Computed values

Mo(110) bonded to TeO2(101) was studied in r2SCAN+rVV10 with HSE06 band edges (remark: the interface didn't stay intact), where its n-SBH equals 1.76 eV.

an YSi contact to Si(001), with Ga segregation was studied in r2SCAN with HSE06 band edges (remark: this method failed its lab check), where its n-SBH equals 0.37 eV and its p-SBH equals 0.75 eV.

a PdBi2 contact to SiGe(110) was studied in r2SCAN with HSE06 band edges (remark: this method failed its lab check), where its n-SBH equals 0.76 eV and its p-SBH equals 0.28 eV.

Within r2SCAN+rVV10 with HSE06 band edges, the orthorhombic V2B3(010)/cubic RuGe(100) interface (remark: this method failed a lab check: a barrier's change between two metals on one substrate) is found to have an n-SBH of 0.35 eV and a p-SBH of 0.20 eV.

a Sc5Pb3 contact to AlGaN2(0001) was studied in r2SCAN with HSE06 band edges (remark: this method failed its lab check), where its n-SBH equals 1.92 eV and its p-SBH equals 2.26 eV.

Within r2SCAN+rVV10 with HSE06 band edges, Fm-3m TiC(100) on P3121 Te(10-10) (remark: this method failed a lab check: a barrier's change between two metals on one substrate) is found to have an n-SBH of 0.41 eV and a p-SBH of 0.00 eV.

Cr(110) on CdF2(111) (fluorite structure) was studied in r2SCAN+rVV10 with HSE06 band edges, where its n-SBH equals 0.02 eV.

Within r2SCAN+rVV10 with HSE06 band edges, Rh(111) bonded to zinc blende-structured SiC(110) is found to have an n-SBH of 0.89 eV.